Calculated properties

formula; space group; case; method; remark; result
elemental ruthenium; P6_3/mmc; Ta-C pair (Ta on Ru's site and interstitial C), 96-site supercell; RPBE on rescaled r²SCAN geometries; not checked against measurements; binding energy of the lowest-energy configuration found (positive = attractive) 0.218 eV
copper; Fm-3m; Mn-F pair (Mn on Cu's site and F on Cu's site), 108-site supercell, 4.59 Å apart, on lattice sites 4.37 Å apart, sharing no host neighbours; RPBE on rescaled r²SCAN geometries; the same calculation in r2SCAN missed its lab check on indium's pairs in Cu and Ag; binding energy E_b (positive values indicate an attractive interaction) 0.022 eV
molybdenum; Im-3m; Cu-S pair (Cu on Mo's site and S on Mo's site), 108-site supercell, 4.59 Å apart, on lattice sites 4.46 Å apart, sharing 2 host neighbours; PBEsol on rescaled r²SCAN geometries; "the same calculation in r2SCAN missed its lab check on indium's pairs in Cu and Ag; may not be converged with the k-mesh"; binding energy E_b (positive values indicate an attractive interaction) 0.007 eV